Simulation summary

Compound, Space group, System, Method, Young's modulus E in the linear elastic regime [GPa]
SiO2, P41212, "α-cristobalite structure, in tension along [110], other stresses relaxed", r2SCAN meta-GGA, 60
SiC, F-43m, "in tension along [210], other stresses relaxed", r2SCAN meta-GGA, 429
TiAl, P4/mmm, "L10 structure, in compression along [100], other stresses relaxed", r2SCAN meta-GGA, 132